We ran PBEsol on Co on the Cr site in a sheet of Cr2F3Cl3 (25% Co-doped) (remark: doubtful) and found that its ionization potential is 6.1 eV.

We ran HSE06@PBE on a sheet of BN (space group P-6m2) (2 layers) (remark: doubtful) and found that its ionization potential is 6.7 eV.

We ran PBE on the (11-20) surface of CuInSSe (space group P3m1) (4.0 Å film) and found that its ionization potential is 5.1 eV.

When the 4H-silicon carbide(10-10) surface (H-passivated thin film, t = 10.7 Å) is calculated with HSE03, the ionization potential is 5.5 eV.

We ran PBE+D4 on the (100) surface of Ga5P3As2 (space group I-4m2) (5.9 Å film) and found that its ionization potential is 5.2 eV.

We ran rVV10 on a 2D sheet of Mo2Te3S (space group #8) (1 layer thick) (remark: doubtful) and found that its ionization potential is 4.8 eV.

We ran PBEsol on the hafnium oxide(100) surface (space group #137) (film 5.3 angstroms in thickness) and found that its ionization potential is 4.6 eV.

We ran HSE03 on the ZnHgSeTe(11-20) surface (space group #156) (film 8.6 angstroms in thickness) and found that its ionization potential is 5.9 eV.

When the (11-20) surface of LiGaAsI (space group R3m) (8.3 Å film) is calculated with PBE+D3, the ionization potential is 5.1 eV.

When the lanthanum orthoantimonate(001) surface (space group #60) (film 7.7 angstroms in thickness) is calculated with r2SCAN+D3(BJ), the ionization potential is 6.5 eV.

When the sodium niobate(11-20) surface (space group #161) (film 11.0 angstroms in thickness) is calculated with PBE0@PBE, the ionization potential is 8.1 eV.

We ran PBE+D3(BJ) on a 2D sheet of BiSbTe3 (space group #160) (1 layer thick) and found that its ionization potential is 5.1 eV.